Simulation summary

attack of OH⁻(aq) that breaks the Ge–O bond of GeF3-OSi(OH)3 (a cluster representing germanium silicate), 3 further explicit waters, etchant at 1 mol/L, associative path
functional: ωB97M-V/SMD//B3LYP-D4
remark: this method missed its lab check; the change with temperature is unreliable
largest free energy barrier at 80 °C measured from the reactants or any preceding minimum: 41.2 kJ mol⁻¹
log10(k_Eyring/s⁻¹) per bond at 80 °C with 1 mol/L etchant: 6.8

initially bare cubic TaN(100), then modified (N replaced by O: 7.8 per nm²), recoil ejection of O from the surface, kick along the outward normal to the O atom, which has 2 O-Ta bonds to the surface and is outermost, 0.77 nm² cell at 0 K
functional: DFT (r2SCAN)
mean length of its O-Ta bonds to the surface before the kick: 1.94 angstrom
pre-recoil Bader charge QB of the O that receives the kick: -1.12 e
avg. Bader charge (bonded Ta neighbors, pre-kick): 2.66 e

a-SiO2 after densification, reaction Si-O + HCl → Si-Cl + H-O of one molecule with one Si-O bond, at one 1.65 Å bond picked for a low transition state, with the attacked Si bonded to 4 O, and the leaving O to 2 Si at an angle of 116° to the bond
functional: r²SCAN+rVV10
remark: barely checked against measurements; the glass is a bond-switching model; probably about 0.2 eV too low, to judge by coupled cluster on molecules
transition state energy ETS (referenced to the free gas and pristine glass): 0.74 eV
reaction barrier measured from the molecule's most stable state beside the bond: 1.18 eV

amorphous In-Ga-Zn oxide (In:Ga:Zn = 1:4:1), Ga atom (bonded to 4 O; 2.56 Å from the defect) at an O vacancy (charge +2; the missing O was bonded to 2 Ga and 1 Zn; nearest metals Ga at 2.0 Å, Ga at 2.3 Å, Ga at 2.6 Å, Zn at 2.7 Å and In at 3.4 Å)
functional: DFT (r2SCAN)
remark: not checked against measurements; a learned potential made the glass; includes a lasting rearrangement of the glass; without the cell's charged background, about 0.2 eV higher per unit of positive charge; with the core hole its sign may differ
Ga 1s XPS binding energy shift (initial-state approximation) referenced to the mean of all Ga sites in the defect-free film: 0.57 eV
Ga 1s binding energy shift without final-state effects, relative to the same atom in the absence of the defect: 0.34 eV

dimerized Si(100) (2×1) fully covered by NH2/H pairs, one per dimer, with the NH2 groups in line along one side of the row, Si atom (bonded to 4 Cl, and to N of the surface) of intact adsorbed SiCl4, coverage 0.85 per nm²
functional: PBEsol ΔSCF on r²SCAN+rVV10 geometries
remark: not checked against measurements; less sure, as electrons probably drifted into a level that the hole pulls down
Si 2p3/2 chemical shift referenced to the silicon atom bonded to 4 Cl in the free SiCl4 molecule: -2.71 eV

beta-Ga2O3 (C2/m), Fe on Ga's site next to Sn on Ga's site, charge +1, spin 5/2, on the Ga site with 6 O at a mean 2.00 Å and the Ga site with 6 O at a mean 2.00 Å, about C1 symmetry, nucleus: Fe with 6 O at 1.93 to 2.18 Å, part of the defect and with the most spin
functional: r²SCAN on HSE06 geometries
N↑ − N↓ in the atom's Voronoi cell: 4.190 electrons

gaseous V(SiMe3)Cl3, name: trichloro(trimethylsilyl)vanadium
functional: ωB97M-V without VV10//ωB97X-D3(BJ)
μ_tot: 2.39 D

bare (-111) surface of monoclinic HfO2, F atom (bonded to Hf of the surface) of reacted TaF5 (split into F4Ta (on Hf and O) and F (on Hf)), coverage 0.76 per nm²
functional: r²SCAN+rVV10
remark: other products may be lower
adsorbate–substrate bond distance d(F–Hf): 1.91 angstrom
perpendicular height above the outermost heavy atom of the adsorbate-free substrate: 0.7 angstrom

amorphous InZnO_x (In/Zn = 1/1), O atom (bonded to 1 In and 3 Zn; 2.56 Å from the defect) at an O vacancy with one H 2.3 Å away (charge -1; as H on metal; the missing O was bonded to 1 In and 3 Zn; the metals nearest to the vacant site are In at 1.5 Å, Zn at 1.7 Å, Zn at 1.9 Å, Zn at 2.4 Å and Zn at 3.4 Å)
functional: HSE06 on r²SCAN geometries
remark: such values missed their lab check; a learned potential made the glass; it may ionize in a larger cell; metals trap two of the electrons, and in HSE06 such forms are almost never as stable as charge +1
¹⁷O NMR quadrupolar coupling parameter C_Q: -1.69 MHz

gaseous NbHEt4, name: tetraethylhydridoniobium
functional: ωB97X-D3(BJ)
Nb–H interatomic distance (central atom to ligand): 1.745 angstrom
shortest distance from the central niobium atom to a ligand carbon atom: 2.135 angstrom
longest Nb–C distance from the central atom to a ligand: 2.176 angstrom
smallest angle between two Nb–C bonds at the same Nb atom: 86 deg
largest angle subtended at Nb by two C atoms: 136 deg
minimum bond angle θ(C–Nb–H): 74 deg

wurtzite gallium mononitride, substitutional S on the N site adjacent to substitutional Fe on the Ga site, charge 0, spin 2, about Cs symmetry, nucleus: Ga with 4 N at 1.92 to 1.97 Å, 2.88 Å from the atom with the most spin, mean of 2 alike
functional: r²SCAN on HSE06 geometries
remark: the isotropic part lacks core polarization; in a test radical the isotropic part was over 25% off the all-electron value
gallium-69 contact hyperfine constant: 4.20 MHz
dipolar hyperfine coupling T(⁶⁹Ga) (A∥ = A_iso + 2T): 0.69 MHz

shorted ferroelectric capacitor of (001)-oriented HfO2 (space group Pca2_1) with NiO2-terminated LaNiO3(001) electrodes, 8 cation planes thick, cubic perovskite LaNiO3 strained to fit the film, abrupt single-domain model, polarization counted from cubic fluorite
functional: PBEsol on r²SCAN+rVV10 geometries
remark: the same calculation in r2SCAN+rVV10 missed its lab check; the electrode is strained by up to 6.6%; an electrode reconstructed; sensitive to spin; a band edge is near the Fermi level in r2SCAN+rVV10, so carriers may spill into the film; includes any change in the interface's bonding
change in electron Schottky barrier height on polarization reversal (P away from minus toward the electrode): 0.03 eV

elementary step CH3OH* → CH3O* + H* on C2H5-covered Ru(10-15) with 5.9 preadsorbed C2H5 per nm², 1.35 nm² cell
functional: harmonic transition-state theory on RPBE//rev-vdW-DF2
remark: the layer has a lower arrangement that the search missed; the search may have missed a lower arrangement of the layer; any barrier to entering the layer is left out
log10 of the reactive sticking probability at 300 °C, assuming no blocking by the layer: -16.1

wurtzite aluminium nitride (P63mc), missing N atom adjacent to substitutional Y on the Al site, charge -1, spin 1, about Cs symmetry, nucleus: Al with 3 N at 1.90 to 1.95 Å, 2.91 Å from the atom with the most spin, mean of 2 alike
functional: PBEsol on HSE06 geometries
remark: the ground state is unsure; the isotropic part lacks core polarization
a_iso(²⁷Al): 146 MHz
axial part b of the aluminum-27 hyperfine interaction (A∥ = A_iso + 2b): 8.27 MHz

amorphous Si52N56H16 (a model of Si-rich SiN:H at 13 at.% H concentration), reaction Si-H + H2 → Si-H + H2 of one molecule with one Si-H bond, at one 1.49 Å bond picked for a low transition state, with the attacked Si bonded to 1 H, 2 N and 1 Si, and the leaving H to 1 Si, with the molecule beside it, before it reacts
functional: r²SCAN+rVV10
remark: the glass is a bond-switching model
interatomic distance from the attacked Si center to the leaving-group H: 1.49 angstrom
Si(attacked)–H(attacking, from the molecule) distance: 3.31 angstrom
H(attacking)–H(transferred) distance: 0.75 angstrom
separation between the leaving and transferred hydrogen atoms: 2.82 angstrom

ScF3(100) (5-fold-coordinated site), ligand transfer F* + Al(CH3)3 → CH3* + AlF(CH3)2, which hands CH3 to a top Sc atom (originally bonded to 5 F; already with 1 CH3 in place of as many F), 1.62 nm² cell
functional: r²SCAN+rVV10
remark: the saddle may be that of another motion
ΔZPE of activation from the adsorbed state: -0.08 eV
ZPE correction to ETS (referenced to separated reactants): -0.03 eV